DFT results

At the DFT (r2SCAN) level, a Ga atom (bonded to 4 O; 3.96 Å from the defect) at an O vacancy holding one H (charge +1; as H on metal; the missing O was bonded to 2 Ga and 1 Zn; nearest metals Zn at 2.2 Å, Ga at 2.2 Å, Ga at 2.4 Å, Zn at 2.8 Å and Ga at 3.2 Å) in amorphous InGaZnO4 (remark: not checked against measurements; a learned potential made the glass; without the cell's charged background, about 0.2 eV higher per unit of positive charge; with the core hole its sign may differ) shows a Ga 1s binding energy shift without final-state effects, relative to the Ga average in the defect-free film of -0.12 eV and a ΔEB(Ga 1s, initial state) with respect to the same site in the defect-free cell of -0.03 eV.
At the r2SCAN+rVV10//rev-vdW-DF2 level, the reaction cyclo[C(CHCH2)CHCHCHCH]* → cyclo[C(CCH2)CHCHCHCH]* + H* on Al/Ir-terminated IrAl(110) (remark: not checked against measurements) shows a reaction energy E_rxn, non-interacting separate adsorbates of 0.39 eV.
At the r2SCAN+rVV10 level, the reaction O-Sn(NMe2)3* + O3 → O-Sn(NMe2)2(NMeCH2-OOOH)* (oxidant's insertion; following O-H* + Sn(NMe2)4 → O-Sn(NMe2)3* + HNMe2; the grafted Sn is bonded to one O of the surface) on α-cristobalite SiO₂(101) with 4.9 single Si-OH groups per nm² (1.63 nm² supercell) (remark: not checked against measurements; a higher saddle may lie on the way; a lower path may exist; one determinant describes ozone poorly) shows an ETS relative to separated reactants of -0.63 eV and a reverse barrier height with respect to an intermediate of 1.98 eV.
At the HSE06 on r2SCAN geometries level, an In atom (bonded to 6 O; 2.82 Å from the defect) at interstitial H (charge +1; as a hydroxyl; nearest metals Zn at 2.2 Å, In at 2.6 Å, In at 2.7 Å, In at 2.8 Å and In at 2.9 Å) in non-crystalline In–Ga–Zn oxide with [In]:[Ga]:[Zn] = 10:1:1 (remark: such values missed their lab check, which had only other elements; a learned potential made the glass) shows a ¹¹⁵In quadrupole coupling C_Q (eQV_zz/h) of -268 MHz.
According to r2SCAN+rVV10, initially bare TiN(100), after replacing 8.4 N per nm² by 3 F each (0.71 nm² supercell) (remark: a rebuilt layer, which a real surface needn't reach) has a broken back-bond count per simulation cell of 5.
At the DD-r2SCAN level, a La-site vacancy in hexagonal La₂O₃ (P3̄m1, no. 164) (μ_tot(q = 0) = 1 μB, μ_tot(q = -1) = 0 μB, q = -1 in a metastable atomic configuration) (remark: the same atoms are lower as another defect; from an extrapolated curve; such values missed their lab check) shows a Franck–Condon energy EFC in final charge state 0, from the ground-state geometry of initial charge state -1 of 1.42 eV and a SHR in charge state 0, from the geometry of charge state -1 of 46.
According to r2SCAN+rVV10, the reaction MoO2Cl2 → MoO2Cl* + Cl* at a full inhibitor layer of bis(dimethylamino)dimethylsilane (bound by SiMe2(NMe2)2 → SiC6H17N2* + ½ H2; 2.0 per nm²) on clean Mo(110) (surface cell area 1.54 nm²) (remark: not checked against measurements; the inhibitors move aside, over an unknown barrier) has an energy change of reaction from isolated reactants to adsorbed products of -4.90 eV.
According to PBE0-D3(BJ), gaseous ScCl3(C2H4) has a molecular dipole of 4.12 D, an ε_HOMO of -8.84 eV, a theoretical HOMO-LUMO separation of 5.99 eV, an E_ZPE of 149.0 kJ/mol, a molar entropy under standard conditions of pressure, 298 K of 422 J/(mol K) and a harmonic ν̃ of the most intense IR band of 459 1/cm.